Simulation summary

* Sc2O3 (Pbcn): GGA-PBEsol relative energy vs. the Pbca polymorph 13.55 meV per atom
* monoclinic LaO4Ta: B3LYP (remark: doubtful: it includes the strain energy of another functional's geometry) relative energy vs. the Pbca polymorph -18.24 meV per atom